Simulation summary

[PBEsol] WTi4C5 in P-6m2: E_f = -0.2 eV/atom
[MACE-MPA-0 (machine-learned potential)] Lu2Sc3In2N7 in R3m: elastic stiffness constant C44 = 111.6 GPa, Poisson's ratio νH in the Hill approximation = 0.222, polycrystalline P-wave velocity = 6.683 km s⁻¹, vt (polycrystal) = 3.997 km s⁻¹, Debye temperature from elastic constants = 569.5 K
[r2SCAN] Be2BaAs2 in I4/mmm, no. 139, at the lattice parameters of BaBe2P2: mean nearest-neighbour distance = 2.482 Å, ⟨d⟩ from the As site to its 4 NNs = 2.285 Å
[PET-OMat-S (machine-learned potential)] AlGa2B2P5 in R3m, no. 160 (remark: without LO-TO splitting): highest Γ-point phonon frequency = 747 cm^-1
[HSE06] Sn4Ge in I4/m, no. 87: V/N = 25 Å³ per atom
[HSE06] Al3PtY3Si2 in P-62m, no. 189: theoretical band gap = 0.0 eV
[r2SCAN] MnRb2I4 in I4/mmm, no. 139, -2.25% biaxial strain in (001), no Poisson relaxation: highest phonon frequency at q = 0 for the cell used in the calculation = 167.3 cm^-1, largest local magnetic moment (spin contribution) = 4.532 Bohr magnetons, strain energy Es = 4.921 meV atom⁻¹, average of the two in-plane principal stresses (tension taken as positive) = -0.866 GPa
[PBEsol] GaZnBa in Imm2, no. 44: theoretical band gap = 0.0 eV
[r2SCAN] SnAg2S2Te in Imm2, no. 44: E_f = -0.3 eV/atom
[PET-OMat-S (machine-learned potential)] GaAlIn2Te4 in Cm, no. 8: GH = 9.84 GPa, E_Hill = 23.69 GPa, highest phonon frequency at q = 0 for the cell used in the calculation = 320.9 cm^-1, E_mix (ref. InAlTe2 and InGaTe2, both Cm) = -0.242 meV atom⁻¹, Poisson's ratio νH in the Hill approximation = 0.204, polycrystalline P-wave velocity = 2.245 km s⁻¹
[PBEsol] Au2MgO4 in I41/a, no. 88: electron effective mass = 4.23 m₀
[LDA] PdKCsCl4 in Pmmm, no. 47, +3% biaxial strain in (001), no Poisson relaxation: strain energy Es = 7.036 meV atom⁻¹, average of the two in-plane principal stresses (tension taken as positive) = 1.162 GPa